{"compound": "β-Si3N4(0001) surface with 6.0 NH2 and 6.0 NH groups per nm²", "system": "N atom (in Cl3H5HfN3Ti; bonded to H, Ti and Hf) of the adsorbed product of the step Hf-N-H* + TiCl4 → Hf-N-TiCl3* + HCl (earlier: HfCl4 binds at N-H and loses Cl as HCl, then NH3 replaces the grafted group's Cl with NH2, releasing HCl (three times)), coverage 0.67 per nm²", "method": "r²SCAN+rVV10", "remark": "the product may have lower forms", "bond length N-H [Å]": 1.02, "bond length N-Ti [Å]": 1.86, "bond length N-Hf [Å]": 2.11, "height above the adsorbate-free surface's top heavy atom [Å]": 2.1}